optB88-vdW predicts that ZrGeSiN4 (I212121) has a theoretical widest DOS gap near the Fermi level EF of 2.579 eV and a theoretical energy separation between the highest filled and lowest empty states of 2.579 eV.
r2SCAN+SOC predicts that Sc3Pt3CuGe2 (P-62m) has a N(E) within ~0.2 eV of EF of 0.483 states/eV per atom.
HSE06 hybrid DFT predicts that tetragonal Zn2Cu3Ta (P4/mmm, #123) has a N(E) within ~0.4 eV of EF of 0.322 states/eV per atom.
GAM gives a (101)-oriented surface of tetragonal RhHf5Sb2 (I4/mcm, #140) (12.2 Å film) a N(E) within ~0.2 eV of EF of 1.038 states/eV per atom.
r2SCAN+rVV10 predicts that the (010) surface of CaNi2In2 (C2/m) (7.9 Å film) has a N(E) within ~0.2 eV of EF of 0.655 states/eV per atom.
GGA-PBEsol predicts that a neutral Sb monovacancy (V_Sb) (site 6 of 7) in monoclinic ordered In0.875Ga0.125As0.125Sb0.875 (Cm, #8) (48-atom cell) has an average displacement of first-nearest-neighbor atoms away from the defect site of -0.409 Å and a largest displacement of a host atom of 1.276 Å.
PET-OMAD-S (machine-learned potential) predicts that monoclinic ordered In0.25Al0.125Ga0.625P0.75Sb0.25 (Cm, #8) has a formation energy per atom of -0.2 eV per atom.
HSE06 hybrid DFT gives a (100)-oriented surface of orthorhombic GdNiO3 (gadolinium nickelate) (Pnma, #62) (5.5 Å film) an IP of 6.9 eV.
r2SCAN meta-GGA gives a neutral H monovacancy (V_H) in orthorhombic LiH2AsOF6 (Imma, #74) (44-atom cell) (remark: doubtful: differences from other cells or methods may come from unequal k-meshes, smearings or other settings) a maximum local spin moment of 0.420 μB.
r2SCAN meta-GGA predicts that an Ir-on-Rh substitution (Ir_Rh) (9-fold site) in hexagonal SnRhZr (P-62c, #190) (1 in 12) has a N(E) within ~0.4 eV of EF of 0.357 states/eV per atom.
HSE06 hybrid DFT predicts that hexagonal Ga2RuSc6 (P-62m, #189) has a N(E) within ~0.2 eV of EF of 0.504 states/eV per atom.
PET-OMat-S (machine-learned potential) predicts that rhombohedral ZnCd2BeS4 (R3m, #160) (remark: without LO-TO splitting) has a highest Γ-point phonon frequency of 593 1/cm.
HSE06 hybrid DFT gives the (11-20) surface of SrCa2Mg2Ga2 (R-3m) (7.3 Å film) a N(E) within ~0.2 eV of EF of 0.715 states/eV per atom.
r2SCAN meta-GGA gives a (11-20)-oriented surface of rhombohedral Co4Ir3 (R-3m, #166) (5.2 Å film) a N(E) within ~0.2 eV of EF of 0.899 states/eV per atom, an electron spin polarization in an energy window around EF of -27.83 % and a maximum local spin moment of 2.156 μB.
HSE06 hybrid DFT gives the (001) surface of pyrite-type GeN2 (Pa-3) (11.7 Å film) an electron affinity χ of 3.1 eV.
GGA-PBEsol predicts that a (001)-oriented surface of orthorhombic CuRh6Mg5 (Immm, #71) (13.0 Å film) has a γ_surf of 1.7 J m⁻².
DFT-LDA gives a neutral Fe monovacancy (V_Fe) (site 1 of 2) in monoclinic Al4Fe8U (C2/m, #12) (26-atom cell) (remark: doubtful) a N(E) within ~0.4 eV of EF of 1.264 states/eV per atom, an electron spin polarization in an energy window around EF of -19.52 %, a cell spin magnetic moment of 16.14 μB and a maximum local spin moment of 1.550 μB.
MACE-MPA-0 (machine-learned potential) gives Mg6In2Ga (Immm) a modulus of rigidity (Hill average) of 12.71 GPa, an aggregate Young's modulus Y (VRH) of 34.28 GPa, a largest normal-mode wavenumber at the simulation cell's Brillouin-zone center of 218.7 1/cm, an energy of mixing ΔE_mix (reference states: Mg8Ga and In8Ga, both in space group I4/mmm) of -57.69 meV/atom, a Poisson's ratio from the Hill-averaged bulk and shear moduli of 0.348 and an aggregate compressional wave velocity VP of 3.865 km s⁻¹.
HISS gives a (11-20)-oriented surface of trigonal CrTl2NaCl6 (P-3m1, #164) (6.9 Å film) an electron affinity χ of 3.6 eV.
mBEEF gives Hf substituting for Y in YNiIn (P31m) (1 in 9) (remark: doubtful: it includes the strain energy of another functional's geometry) a substitution energy of 0.6 eV.
GGA-PBEsol gives cubic GaCoRuTa (F-43m, #216) a formation energy per atom of -0.4 eV per atom.
MACE-MPA-0 (machine-learned potential) gives monoclinic Cu6Ni3CoPt2 (Cm, #8) a bulk elastic modulus of 167 GPa.
MACE-MPA-0 (machine-learned potential) gives a Mg-on-Sn substitution (Mg_Sn) in cassiterite (stannic oxide) (1 in 8) a substitution energy of 1.3 eV.
optB88-vdW predicts that a Bi-on-Si substitution (Bi_Si) in cubic calcium metasilicate perovskite (1 in 8) has a cell spin magnetic moment of 0.924 μB and a maximum local spin moment of 0.297 μB.